First-principles data

LiMg₂AsI₂(101̄0) surface [P3̄m1]
functional: r²SCAN+rVV10
surface energy per unit area: 0.33 J m-2

LuCoScSbI2 [R3m]
functional: r²SCAN+rVV10
mean atomic volume: 28.1 Å³/atom

NaHoSe₂ [R3̄m]
functional: r²SCAN+rVV10
E_f: -1.99 eV per atom

K₂(NO₂)(NO₃) [P1̄]
functional: DFT-r2SCAN
net magnetic moment μ: 0.00 Bohr magnetons per atom

ordered CoAsTe₀.₅Se₀.₅(001) surface [P2₁], without spin polarization
functional: r²SCAN+rVV10
IP: 5.02 eV

LuSc₃Sb₄(100) surface [Pm3̄m]
functional: DFT-r2SCAN
surface energy per unit area: 0.59 J m-2

Ta₆NbVP₈ [Pmm2]
functional: DFT-PBEsol
E_f: -1.02 eV per atom

MgCoIr [Cmcm]
functional: DFT-r2SCAN
E_f: -0.22 eV per atom

ScAg3Hg2 [P21/m], (001) surface
functional: DFT-r2SCAN
surface energy per unit area: 0.92 J m-2

ThCo [P63/mmc], (10-10) surface, no spin
functional: r²SCAN+rVV10
E_vac − EF: 2.66 eV

Li₂Zn₃Sn₂S₈ [P4̄]
functional: DFT-r2SCAN
mean atomic volume: 21.7 Å³/atom

UReB4 [R-3m]
functional: DFT-r2SCAN
E_f: -0.42 eV per atom

Sc7Pd40AlSn8 [I4/mmm], (001) surface
functional: DFT-r2SCAN
surface energy per unit area: 1.46 J m-2

Zn₄In₆Se₁₃(111) surface [I4̄3m]
functional: DFT-r2SCAN
remark: perhaps lowered by a distortion
surface energy per unit area: 0.26 J m-2

Na₃InSb₂ [Ibam]
functional: the study of doping limits (r²SCAN+rVV10, against HSE06's band edges)
p-type pinning level E_pin − E_VBM: 0.43 eV
n-type Fermi-level limit below EC: -0.19 eV

SrPb2Ir3O11 [Pn-3], neutral O vacancy, O-rich
functional: DFT-r2SCAN
formation enthalpy: -0.24 eV

W₄Co₁₅ [P6₃/m]
functional: DFT-r2SCAN
rigidity modulus: 109 GPa
modulus of elasticity: 282 GPa

Sc₃HfN [P6₃/mmc]
functional: DFT-r2SCAN
net magnetic moment μ: 0.00 Bohr magnetons per atom

CaNd₂Os₃Si₉ [I4mm]
functional: DFT-r2SCAN
rigidity modulus: 59 GPa
modulus of elasticity: 152 GPa

KSr2ZrCu3Zn [P3m1]
functional: r²SCAN+rVV10
rigidity modulus: 9 GPa
modulus of elasticity: 25 GPa

Na₅CuHf₃Te₃O₁₈(001) surface [P1̄], on: cation
functional: DFT-r2SCAN
adsorption energy of H₂O at a cation site: -0.63 eV
adsorption energy of NH₃ at a cation site: -0.70 eV
adsorption energy difference (H₂O minus NH₃) at a metal or metalloid cation site: 0.08 eV

Sr₃La₄O₉ [C2/c]
functional: a learned potential, on a structure that the potential relaxed and DFT didn't
equilibrium volume V0 from ML force field relaxation only (no DFT relaxation): 18.47 Å³/atom
MLIP formation energy (MLIP-relaxed structure, no DFT relaxation): -3.335 eV per atom
MLIP energy above competing phases (MLIP-relaxed structure, no DFT relaxation): 164 meV/atom

Fe₉Co₄Zn₁₂ [I4/mmm]
functional: DFT-r2SCAN
net magnetic moment μ: 1.31 Bohr magnetons per atom

Ba₂Sc₂O₅ [Ima2]
functional: DFT-r2SCAN
mean atomic volume: 16.3 Å³/atom